Calculated properties

[r2SCAN] MgNpTiO6 in P-31c, trigonal: mass per unit volume = 6.57 g cm⁻³, E_coh per atom = 6.17 eV atom⁻¹
[r2SCAN] Cu2AtI in I-42d, tetragonal: mass per unit volume = 6.70 g cm⁻³
[r²SCAN+U+rVV10] K4AgCuSiF12 in Immm: mass per unit volume = 3.49 g cm⁻³, decomposition energy (negative if stable) = 53 meV atom⁻¹
[r2SCAN] Co3WN5 in P3m1, trigonal: mass per unit volume = 7.65 g cm⁻³, decomposition energy (negative if stable) = 122 meV atom⁻¹, E_coh per atom = 5.16 eV atom⁻¹, Fermi-level density of states = 0.29 per eV per atom
[r2SCAN] ZnScNb2N5 in R-3m, rhombohedral: mass per unit volume = 5.71 g cm⁻³, decomposition energy (negative if stable) = 140 meV atom⁻¹, E_coh per atom = 5.76 eV atom⁻¹, Fermi-level density of states = 0.05 per eV per atom
[r2SCAN] BaMnTaN3 in Pnma, orthorhombic: mass per unit volume = 7.77 g cm⁻³, decomposition energy (negative if stable) = 2 meV atom⁻¹, E_coh per atom = 5.71 eV atom⁻¹
[r2SCAN] scandium nitride in Immm, orthorhombic, no spin: mass per unit volume = 4.03 g cm⁻³, E_coh per atom = 6.12 eV atom⁻¹, Fermi-level density of states = 0.09 per eV per atom [lab value: ScN (cubic, Fm-3m): density 4.21 g/cm³ (theoretical (fully dense) density); ScN (rock-salt, Fm-3m): cohesive energy 6.7 eV per atom]
[r2SCAN] BaHgGe2O6 in P-1, triclinic: mass per unit volume = 5.98 g cm⁻³, decomposition energy (negative if stable) = 5 meV atom⁻¹, E_coh per atom = 4.62 eV atom⁻¹
[r2SCAN] ZnScO in R-3, rhombohedral: mass per unit volume = 5.02 g cm⁻³, decomposition energy (negative if stable) = 75 meV atom⁻¹, E_coh per atom = 5.01 eV atom⁻¹, Fermi-level density of states = 0.24 per eV per atom
[r²SCAN+rVV10] NiCuAuSe in Immm: mass per unit volume = 10.69 g cm⁻³, decomposition energy (negative if stable) = 160 meV atom⁻¹, E_coh per atom = 3.94 eV atom⁻¹, Fermi-level density of states = 0.23 per eV per atom
[r²SCAN+rVV10] GeAs2S5 in Cc, monoclinic, no spin: mass per unit volume = 3.20 g cm⁻³, E_coh per atom = 3.41 eV atom⁻¹
[r2SCAN] CoGaAl in F-43m: mass per unit volume = 5.88 g cm⁻³, decomposition energy (negative if stable) = 222 meV atom⁻¹, E_coh per atom = 3.86 eV atom⁻¹, Fermi-level density of states = 0.66 per eV per atom
[r2SCAN] Ca6Mg3Al in P2_1/m, monoclinic: mass per unit volume = 1.77 g cm⁻³, decomposition energy (negative if stable) = 51 meV atom⁻¹, E_coh per atom = 2.20 eV atom⁻¹, Fermi-level density of states = 0.71 per eV per atom
[LDA] Co6Ni3In14 in C222, orthorhombic: mass per unit volume = 8.92 g cm⁻³, decomposition energy (negative if stable) = 98 meV atom⁻¹, Fermi-level density of states = 0.96 per eV per atom
[r²SCAN+rVV10] hafnium oxynitrate in R-3, rhombohedral: mass per unit volume = 4.08 g cm⁻³, decomposition energy (negative if stable) = 49 meV atom⁻¹, E_coh per atom = 4.90 eV atom⁻¹
[r²SCAN+rVV10] ZnNi3S4 in Pm-3n: mass per unit volume = 5.10 g cm⁻³, decomposition energy (negative if stable) = 306 meV atom⁻¹, E_coh per atom = 3.91 eV atom⁻¹, Fermi-level density of states = 0.19 per eV per atom